| Formula | Symmetry | Functional | Result |
|---|---|---|---|
| Gd2Hf2O7 | Fd-3m | DFT-r2SCAN | centroid of the Gd-projected phonon DOS 110 1/cm; centroid of the Hf-projected phonon DOS 161 1/cm; centroid of the O-projected phonon DOS 418 1/cm |
| Ca3 H10 Rb4 | I4/mmm, No. 139 | DFT-r2SCAN | centroid of the Rb-projected phonon DOS 66 1/cm; centroid of the Ca-projected phonon DOS 175 1/cm; centroid of the H-projected phonon DOS 702 1/cm |
| A15 Nb₃Ir | - | DFT-r2SCAN | centroid of the Nb-projected phonon DOS 183 1/cm; centroid of the Ir-projected phonon DOS 115 1/cm |
| Al7 C3 N3 | P6₃mc, No. 186 | DFT-r2SCAN | centroid of the Al-projected phonon DOS 386 1/cm; centroid of the C-projected phonon DOS 667 1/cm; centroid of the N-projected phonon DOS 555 1/cm |
| α-HIO₃ | - | r²SCAN+rVV10 | centroid of the H-projected phonon DOS 1577 1/cm; centroid of the I-projected phonon DOS 189 1/cm; centroid of the O-projected phonon DOS 412 1/cm |
| Mg1 O3 Pd1 | R3c, No. 161 | DFT-r2SCAN | centroid of the Mg-projected phonon DOS 345 1/cm; centroid of the Pd-projected phonon DOS 254 1/cm; centroid of the O-projected phonon DOS 478 1/cm |
| F2 O4 Pb2 Se1 | C2/c, No. 15 | DFT-r2SCAN | centroid of the Pb-projected phonon DOS 72 1/cm; centroid of the Se-projected phonon DOS 328 1/cm; centroid of the O-projected phonon DOS 419 1/cm; centroid of the F-projected phonon DOS 200 1/cm |
| Ce1 O4 Sr2 | Pbam, No. 55 | DFT-r2SCAN | centroid of the Sr-projected phonon DOS 147 1/cm; centroid of the Ce-projected phonon DOS 166 1/cm; centroid of the O-projected phonon DOS 335 1/cm |
| Au1 Ge1 Sc1 | P6₃mc, No. 186 | DFT-r2SCAN | average phonon frequency 148 1/cm; Debye temperature from the mean phonon frequency 285 K; widest phononic band gap 25 1/cm; zero-point energy (ZPE) 27.6 meV/atom; specific heat at constant volume at 298 K 0.226 J/(g K) |
| olivine-type LiNiAsO₄ | - | r²SCAN+U | centroid of the Li-projected phonon DOS 327 1/cm; centroid of the Ni-projected phonon DOS 214 1/cm; centroid of the As-projected phonon DOS 330 1/cm; centroid of the O-projected phonon DOS 471 1/cm |
| As1 Cl2 Pr3 S5 | Cc, No. 9 | DFT-r2SCAN | centroid of the Pr-projected phonon DOS 108 1/cm; centroid of the As-projected phonon DOS 178 1/cm; centroid of the S-projected phonon DOS 233 1/cm; centroid of the Cl-projected phonon DOS 146 1/cm |
| As2 Fe2 Sr1 | I4/mmm, No. 139 | DFT-r2SCAN | centroid of the Sr-projected phonon DOS 96 1/cm; centroid of the Fe-projected phonon DOS 188 1/cm; centroid of the As-projected phonon DOS 161 1/cm |
| Au1 Ga1 Te4 Zn2 | I4̄2m, No. 121 | r²SCAN+rVV10 | centroid of the Zn-projected phonon DOS 137 1/cm; centroid of the Au-projected phonon DOS 57 1/cm; centroid of the Ga-projected phonon DOS 164 1/cm; centroid of the Te-projected phonon DOS 119 1/cm |
| M'-YbTaO₄ | - | DFT-r2SCAN | centroid of the Yb-projected phonon DOS 133 1/cm; centroid of the Ta-projected phonon DOS 185 1/cm; centroid of the O-projected phonon DOS 460 1/cm |
| Be1 S2 Zn1 | P3m1, No. 156 | DFT-r2SCAN | centroid of the Zn-projected phonon DOS 164 1/cm; centroid of the Be-projected phonon DOS 444 1/cm; centroid of the S-projected phonon DOS 285 1/cm |
| Al3 B4 Eu1 O12 | C2, No. 5 | DFT-r2SCAN | centroid of the Eu-projected phonon DOS 126 1/cm; centroid of the Al-projected phonon DOS 412 1/cm; centroid of the B-projected phonon DOS 910 1/cm; centroid of the O-projected phonon DOS 546 1/cm |